DFT results

1. Ga2AlP3 (I-4m2), +0.75% biaxial strain in the (001) plane: DFT-PBEsol mean atomic volume 20 Å3/atom
2. PbSiO<sub>3</sub> (Pm-3m, #221), under biaxial strain of +1.6% in the (111) plane, other dimensions fixed: HSE06@PBE calculated lowest direct band-gap energy E<sub>dir</sub> 4.319 eV
3. SnGeO2 (P4/nmm), -1.5% biaxial strain in the (001) plane: rev-vdW-DF2 strain energy 4.946 meV per atom, direction-averaged in-plane stress σ<sub>ip</sub> (positive for tension) -3.162 GPa
4. Sr2VSnS6 (P-3m1): DFT-HSE06 maximum local spin moment 1.073 μ_B
5. WSO<sub>6</sub> (P4mm, #99): revTPSS (remark: doubtful) electron band mass 0.53 m0
6. Mg<sub>3</sub>HgS<sub>2</sub>Se<sub>2</sub> (Pmm2, #25): PET-OMat-S (machine-learned potential) min. optical phonon freq. at Γ (imag. as negative) 35.95 cm⁻¹
7. Mo2S3Se (P3m1): rVV10 heat of formation -0.9 eV/atom
8. Li<sub>5</sub>In<sub>4</sub> (P-3m1, #164), +0.8% [11-20] uniaxial strain: DFT-r2SCAN mean atomic volume 19 Å3/atom
9. WCrGe<sub>2</sub>Si<sub>2</sub> (Amm2, #38), (100) in-plane biaxial strain of -2%: DFT-r2SCAN strain energy 17.83 meV per atom, direction-averaged in-plane stress σ<sub>ip</sub> (positive for tension) -11.11 GPa
10. NbV (Cmmm), +1.2% biaxial strain in the (010) plane: MACE-MPA-0 (machine-learned potential) strain energy 2.640 meV per atom, direction-averaged in-plane stress σ<sub>ip</sub> (positive for tension) 2.069 GPa
11. Ti<sub>2</sub>N<sub>2</sub>ClBr, atomically thin sheet: DFT-PBE (remark: doubtful) CBM depth below vacuum 5.7 eV
12. ScGa2Al3N6 (Cm): DFT-PBEsol calculated lowest direct band-gap energy E<sub>dir</sub> 3.148 eV
13. Li<sub>3</sub>Cd (Fm-3m, #225): DFT-PBEsol density of states N(E) averaged over approximately E<sub>F</sub> ± 0.2 eV 0.454 states/eV per atom, ⟨v<sub>F</sub>⟩ 7.710 10⁵ m/s, Hill shear modulus 9.34 GPa, isotropic Young's modulus in the Voigt–Reuss–Hill (VRH) scheme 24.87 GPa, elastic modulus C<sub>11</sub> 27.70 GPa, elastic modulus C<sub>12</sub> 22.92 GPa
14. AlGaNAs (Pc, #7), fixed AlGaNP cell: PBE+D3 calculated E<sub>gap</sub> 0.0 eV
15. Sn2GeSi (R3m), -3% uniaxial strain along [0001]: r2SCAN+D3(BJ) calculated E<sub>gap</sub> 0.0 eV
16. SrSi<sub>2</sub> (P6/mmm, #191): DFT-PBE density of states N(E) averaged over approximately E<sub>F</sub> ± 0.2 eV 0.605 states/eV per atom, ⟨v<sub>F</sub>⟩ 6.293 10⁵ m/s